1. amorphous In-Ga-O with In:Ga = 1:5, O atom (neighbours Ga at 1.84 Å (which has 4 O), Ga at 1.84 Å (4 O), In at 2.26 Å (6 O)), defect-free quenched configuration #3: DFT (r2SCAN) (remark: not checked against measurements; a learned potential made the glass) initial-state O 1s binding-energy shift (relative to its element's mean in the defect-free film) -0.06 eV
2. (0001) surface of β-Si₃N₄ covered with OH (6.0 nm⁻²) and NH (6.0 nm⁻²), reaction O-H* + WF6 → O-WF5* + HF (first ligand exchange), lateral cell size 1.50 nm²: rev-vdW-DF2//r2SCAN+rVV10 (remark: r2SCAN+rVV10 missed its lab check on barriers; a lower path may exist; other bonds change too) activation barrier (from the adsorbed state) 1.07 eV, overall barrier (largest rise from any state to a later one, desorption included) 1.07 eV
3. amorphous form of HfOF₂, reaction Hf* + 4 F* + 2 Hacac(g) → Hf vacancy + HfF2(acac)2(g) + 2 HF(g) at a top Hf atom (originally bonded to 6 F), A = 1.39 nm² per surface cell: ωB97M-V//r2SCAN+rVV10 (remark: r2SCAN+rVV10 missed its lab check on which materials etch; one site of one small amorphous model) overall reaction energy per atom removed 2.30 eV
4. bridged organosilica glass (SiCOH) with 25% CH₂ and 75% O bridges (simulated as Si₃₂C₁₆O₄₈H₃₂), reaction Si-C + CH3OH → Si-OCH3 + H-C of one molecule with one Si-C bond, site selected as typical, Si–C distance 1.86 Å, first shell of 2 O and 2 C for the attacked Si, 2 H and 2 Si for the leaving C, Si–C–neighbor angles 108°, 110°, 118°: rev-vdW-DF2 on r2SCAN+rVV10 geometries (remark: barely checked against measurements; the glass is a bond-switching model; probably about 0.2 eV too low, to judge by coupled cluster on molecules) transition-state energy (relative to the free gas and the empty glass) 1.73 eV, activation barrier (from the molecule's lowest state beside the bond) 2.35 eV
5. O dangling bond (backed by one Si) with added H near the interface of amorphous SiO2 on monolayer MoS2, 0.5 Å deep in a-SiO₂, measured from interface 1: HSE06+D3(BJ) (remark: one site in one model; a lower structure may be missing; this method missed its lab check) binding energy (positive if bound) relative to interstitial H 5.1 Å into the amorphous SiO2 (Fermi level at mid-gap of monolayer MoS2) 3.48 eV, binding energy (positive if bound) relative to interstitial H 5.1 Å into the amorphous SiO2 (Fermi level at the CBM of monolayer MoS2) 3.02 eV
6. amorphous In-Ga-Zn oxide (In:Ga:Zn = 2:1:3), O atom (bonded to 1 In and 3 Zn; 3.58 Å from the defect) at interstitial H (charge +1; as a hydroxyl; nearest metals Zn at 2.4 Å, Zn at 2.5 Å, Zn at 2.6 Å, Ga at 2.9 Å and Zn at 3.2 Å): DFT (r2SCAN) (remark: such values missed their lab check; a learned potential made the glass; includes a lasting rearrangement of the glass) quadrupole coupling C_Q of ¹⁷O -1.84 MHz, field-gradient asymmetry η 0.71
7. θ-aluminium oxide (C2/m, #12), F dopant on an O site paired with an interstitial H atom, charge -1, spin 1/2, on the O site with 3 Al at a mean 1.83 Å, about C1 symmetry, nucleus: O with 3 Al at 1.78 to 1.85 Å, 3.37 Å from the atom with the most spin: hybrid DFT (HSE06) (remark: this charge is never the stable one) net p spin on the atom (in its PAW sphere) 0.022 electrons
8. pre-reaction complex of the gas-phase protonolysis SnCl₂ + HN(CH₃)₂ → Sn(N(CH₃)₂)Cl + HCl, spin singlet: ωB97M-V//ωB97X-D3(BJ) (remark: not checked against measurements) enthalpy at 298 K relative to the separated reactants -111.8 kJ/mol
9. amorphous In-Zn-O with In:Zn = 2:1, Zn atom (bonded to 4 O; to 5 O without the defect; 2.41 Å from the defect) at an O vacancy holding two H (charge +2; as one H on metal and a hydroxyl; the missing O was bonded to 3 In and 1 Zn; nearest metals In at 2.1 Å, In at 2.1 Å, In at 2.6 Å, Zn at 2.9 Å and In at 3.2 Å): LAK on r2SCAN geometries (remark: such values missed their lab check; a learned potential made the glass) quadrupole coupling C_Q of ⁶⁷Zn 31.0 MHz
10. a single Cu adatom on bare GaAs(110): HSE06//r2SCAN+rVV10 (remark: the same calculation in r2SCAN+rVV10 missed its lab check on barriers; the adatom is metastable, as it's lower once it enters or rearranges the surface; the program warned about an electronic state) hopping diffusion barrier in the second easiest direction 0.524 eV
11. trigonal Ta₂C (ditantalum carbide) (P3̄m1, #164), interstitial N atom, ground-state configuration, N adjacent to 6 Ta and 2 C, for NH₃ reacting to give dissolved N and free H₂: PBEsol on rescaled r2SCAN geometries (remark: not checked against measurements) solution energy (without zero-point energy) -0.42 eV, solution energy (with zero-point energy from r2SCAN) -0.82 eV
12. isolated Ti adatom on 2% biaxially compressed free-standing monolayer 2H-MoS₂: hybrid DFT (HSE06) (remark: the same atoms are lower as another defect; such sites, shapes and spins missed their lab check) net spin moment (charge -1) 5 μB, distance from the Ti atom to its nearest neighbour, S (charge -1) 2.32 Å, height of the Ti atom above the sheet's outer atomic plane (charge -1) 1.45 Å, Bader charge of the Ti atom (charge -1) 1.09 e
13. elementary step SiH₃OCH₃* → SiH₂OCH₃* + H* on the Si-terminated ZrSi₂(021) surface, axes c < a < b: harmonic transition-state theory on RPBE//rev-vdW-DF2 log10 of the backward rate constant in s⁻¹ (300 °C, per site at unit coverages) 0.6, log10 of the reaction probability per collision from the gas (300 °C) -8.2
14. gaseous SnMe3, name: trimethyltin: binary-encounter-Bethe (BEB) theory on G0W0 levels//ωB97X-D3(BJ) (remark: this method missed its lab check) peak total electron-impact ionization cross section 14.7 Å²
15. SiH₄ on Si-terminated tetragonal WSi₂(112) with 6.4 preadsorbed Br atoms per nm², lateral cell area: 1.24 nm²: rev-vdW-DF2 (remark: the surface itself rearranges; the layer has a lower arrangement that the search missed) Si-H bond length within the adsorbate 1.49 Å
16. gas-phase ion-pair formation e⁻ + Ge(NMe2)4 → Ge(NMe2)3⁻ + NMe2⁺ (rearranged) + e⁻: B2GP-PLYP-D3(BJ)//ωB97X-D3(BJ) (remark: not checked against measurements) thermochemical threshold energy at 0 K 7.13 eV
17. bare wurtzite ZnO(10-10), surface Zn atom (bonded to 3 O, and to N of the adsorbate; 0.3 Å above the adsorbate-free surface's top heavy atom) beside the adsorbed product of the step SiH2(NEt2)2 → SiH2(NEt2)* + NEt2*, coverage 0.75 per nm²: r2SCAN+rVV10 (remark: the product may have lower forms) shortest bond length Zn-O 1.96 Å, longest bond length Zn-O 2.25 Å, bond length Zn-N (to the adsorbate) 2.09 Å
18. the reaction IrCp(CO)2* → Ir(cyclo[CCHCHCHCH])(CO)2* + H* on Ir(211) precovered with 5.5 H per nm², 1.82 nm² cell: optB88-vdW//rev-vdW-DF2 (remark: the same calculation in rev-vdW-DF2 missed its lab check on clean surfaces' barriers) energy of the transition state relative to the gas-phase reactant -2.68 eV, energy of the transition state less that on the clean surface, both relative to the gas 1.35 eV
19. rutile titanium(IV) oxide, Ru dopant on a Ti site, charge 0, spin 1, about D2h symmetry, nucleus: Ti with 6 O at 1.91 to 1.99 Å, 2.93 Å from the atom with the most spin, mean of 2 alike: PBEsol on HSE06 geometries (remark: hardly checked against measurements for such a metal) isotropic ⁴⁷Ti hyperfine coupling a 0.23 MHz, axial ⁴⁷Ti hyperfine coupling b (A∥ = a + 2b) -0.15 MHz
20. elementary step CHNH₂* + * → NH₂* + CH* on Si-terminated Mo₅Si₃(110): harmonic transition-state theory on optB88-vdW//rev-vdW-DF2 (remark: the same calculation in rev-vdW-DF2 missed its lab check on barriers) log10 of the forward rate constant in s⁻¹ (200 °C) 7.0, log10 of the forward rate constant in s⁻¹ (300 °C) 8.2, log10 of the forward rate constant in s⁻¹ (400 °C) 9.1, log10 of the backward rate constant in s⁻¹ (300 °C, per site at unit coverages) -2.4
21. the aqueous cleavage of the Si-N bond of SiF3-NHSiF3 (a cluster model of silicon nitride) by HF with H3O⁺, 3 further explicit waters, etchant at 1 mol/L, its parts already together, associative path: ωB97M-V/C-PCM//B3LYP-D4 (remark: this method missed its lab check; in ωB97M-V/SMD it lies below a neighboring minimum, so is no barrier from that side) Gibbs energy of the first transition state relative to the separated reactants (Si-F forms and H transfer, 25 °C) 51.6 kJ/mol
22. Rh(acac)(cod) + SiH₂Cl₂ → Rh(SiHCl₂)(cod) + Hacac (gas phase), Hacac: acetylacetone (enol), acac: acetylacetonate, cod: 1,5-cyclooctadiene: PW6B95-D3(BJ)//ωB97X-D3(BJ) (remark: not checked against measurements; an atom bridges the metal and another atom in the product) reaction enthalpy at 298 K 81.6 kJ/mol
23. amorphous In-Zn-O with In:Zn = 1:3, 18 O atoms (those within 4 Å of the defect) at an O vacancy with one H 3.9 Å away (charge -1; as H on metal; the missing O was bonded to 1 In and 3 Zn; the metals nearest to the vacant site are Zn at 1.5 Å, Zn at 1.7 Å, Zn at 1.8 Å, Zn at 2.6 Å and Zn at 2.9 Å): DFT (r2SCAN) (remark: not checked against measurements; a learned potential made the glass; metals trap two of the electrons, and in HSE06 such forms are almost never as stable as charge +1; without the cell's charged background, about 0.2 eV higher per unit of positive charge) mean initial-state O 1s binding-energy shift (relative to the same atoms without the defect) -0.06 eV
24. polar Pca2₁ Hf₀.₅Zr₀.₅O₂ containing Tm on 12.5% of cation sites together with compensating O-site vacancies on 3.12% of O sites, unstressed, one Hf₁₄Zr₁₄Tm₄O₆₂ SQS, +P to −P along the lowest unconstrained path located, 32 f.u. switched: r2SCAN+rVV10 (remark: not checked against measurements) switching barrier 38.5 meV per formula unit